Simulation summary

Compound & Space group & experimental value & Functional & Result \\
\hline
MnBa₂Te₃ & Pnma & - & HSE & calculated least direct gap 2.05 eV; calculated band gap with spin-orbit coupling 1.92 eV \\
RbKS & Pnma & - & HSE & calculated least direct gap 3.30 eV \\
ZnMg₂S₃ & Cc & - & HSE & calculated least direct gap 4.14 eV \\
HgBa₂S₃ & Pnma & - & HSE & calculated least direct gap 2.32 eV; calculated band gap with spin-orbit coupling 2.30 eV \\
NbBa₂O₃N & Pnma & - & HSE & calculated least direct gap 4.16 eV \\
GeSiO4 & I-4 & - & r²SCAN & calculated least direct gap 5.62 eV \\
Sc3InS6 & R3 & - & HSE & calculated least direct gap 2.83 eV \\
K₂CuC₂O₆ & Fdd2 & - & HSE & calculated least direct gap 4.11 eV \\
Sr-gehlenite (Al₂Sr₂SiO₇) & Cmm2 & Al2Sr2SiO7 (tetragonal, P-421m): optical gap = 5.72 eV (powder, host absorption edge, undoped, diffuse reflectance) & HSE & calculated least direct gap 5.98 eV; calculated band gap with spin-orbit coupling 5.84 eV \\
Ti₃SrO₇ & P2₁/m & - & HSE & calculated least direct gap 4.57 eV; density 4.27 g/cm³; energy above competing phases 4 meV/atom \\
cubic perovskite SnMgO₃ & - & - & HSE & calculated least direct gap 3.67 eV \\
ordered SrSe₀.₂₅S₀.₇₅ & C2/m & - & HSE & calculated least direct gap 3.69 eV; calculated band gap with spin-orbit coupling 3.23 eV \\